Computed values

| crystal | space group | system | measured | theory | remark | result |
|---|---|---|---|---|---|---|
| BaP2O4H4 | Ccce | neutral O vacancy defect (VO), 44-atom cell | - | r2SCAN+D3(BJ) | - | average nearest-neighbor outward relaxation at the defect site -0.233 Å; maximum host-atom displacement 0.241 Å |
| KGeNO(100) slab | Pca21 | 11.5 Å film | - | r2SCAN+rVV10 | - | surface energy per unit area 1.07 J/m² |
| ordered SnS0.5Se1.5 | Cm | isolated sheet, 1 layer | - | r2SCAN+D3(BJ) | doubtful | IP 6.34 eV |
| Y2AgSn | P4/mmm | - | - | AM05 | - | density of states within about 0.4 eV of the Fermi energy 0.810 states/eV per atom |
| ordered BaAg2Sn0.5Ge1.5 | P-4m2 | - | - | rMGGAC | - | density of states within about 0.4 eV of the Fermi energy 0.487 states/eV per atom |
| LiSr3TaO6 | R-3c | neutral Sr vacancy defect (VSr), 44-atom cell, from the pure elements | - | HSE06 | doubtful: it includes the strain energy of another functional's geometry | ΔE_f 9.70 eV |
| LaCo | P63/mmc | Au substitutional on Co (AuCo), 1 in 16 | - | PBEsol | doubtful | density of states within about 0.4 eV of the Fermi energy 0.871 states/eV per atom; spin polarization ratio near the Fermi energy -5.92 %; net μ_spin per cell 4.536 μB; maximum site-projected spin moment 0.752 μB |
| Mg2SiO4 | Cmc21 | Se substitutional on Mg (SeMg) (6-fold site), 1 in 20 | undoped Mg2SiO4 (forsterite, Pnma): band gap 7.8 eV | PBEsol | - | calculated widest band gap in the vicinity of the Fermi level 2.315 eV; calculated energy gap between occupied and unoccupied states 2.315 eV |
| Cu2ZrTeS2 | C2/m | - | - | r2SCAN | - | density 5.372 g/cm^3; average nearest-neighbour interatomic distance 2.326 Å; lattice parameter a 19.44 Å; unit-cell parameter b 3.856 Å; unit-cell edge length c 6.879 Å; cell angle beta (conventional cell) 100.5 ° |
| orthorhombic GdF3(010) slab | - | 7.0 Å film | - | r2SCAN | - | magnetic moment per atom 1.75 μB/atom |
| Sc3RhPt3 | R-3 | Fe substitutional on Rh (FeRh) (14-fold site), 1 in 4 | - | v2-sregTM | - | density of states within about 0.4 eV of the Fermi energy 0.595 states/eV per atom; spin polarization ratio near the Fermi energy -6.74 %; net μ_spin per cell 3.425 μB; maximum site-projected spin moment 3.110 μB |
| WPt2 | P6/mmm | - | - | EAM (force field) | - | V/N 16.6 Å³ per atom |
| AgGeSiP3(010) slab | Cm | 7.5 Å film | - | MS-B86bl | - | IP 5.23 eV |
| PVS4 | C2/m | sheet, 1 layer | - | rVV10 | - | cleavage energy 0.36 J/m² |
| ordered Sn0.8Ge0.2S0.2Se1.8 | Cm | isolated sheet, 2 layers | - | r2SCAN+D3(BJ) | - | cleavage energy 0.33 J/m² |
| In3PAs2 | P-3m1 | (10-10) surface, 13.7 Å film | - | PBEsol | - | surface energy per unit area 0.76 J/m² |
| La2Rh2Ga(110) slab | Cmce | 5.1 Å film | - | HSE06 | - | density of states within about 0.2 eV of the Fermi energy 0.693 states/eV per atom |
| In4BiTe3 | I4/mmm | I substitutional on Te (ITe) (site 1 of 2), 1 in 12 | - | HSE06 | - | substitutional energy 0.14 eV |
| ZrTaAlC | P63mc | O substitutional on C (OC), 5.56% O | - | r2SCAN | - | lattice parameter a 3.171 Å; unit-cell edge length c 14.31 Å; mean dopant-site bond length (CN = 6) 2.259 Å; ΔV_atom/V_atom -0.354 % |
| Cu2O | Pn-3m | Bi substitutional on Cu (BiCu), 1 in 16 | undoped Cu2O (cuprite, Pn-3m): band gap 2.17 eV | r2SCANh | doubtful: the moment doesn't fit the electron count, so bands are partly filled on this k-mesh | calculated widest band gap in the vicinity of the Fermi level 0.228 eV; calculated energy gap between occupied and unoccupied states 0.000 eV; net μ_spin per cell 1.5 μB; maximum site-projected spin moment 0.387 μB |
| Ti4Al5 | I4/mmm | neutral He interstitial (He_i), 27-atom cell, Al-rich | - | PBEsol | - | ΔE_f 2.31 eV |
| Mg2CdHgSe4 | Cm | (010) surface, 10.7 Å film | - | LDA | - | calculated direct gap E_g,dir 1.436 eV |
| Pt3Sn2(001) slab | Pnma | 8.8 Å film | - | HISS | doubtful | density of states within about 0.2 eV of the Fermi energy 0.407 states/eV per atom |
| ordered LaBiO2I1.5Br0.5 | I4mm | - | - | vdW-DF-C09 | - | hole effective mass (harmonic mean over directions) 1.262 m0 |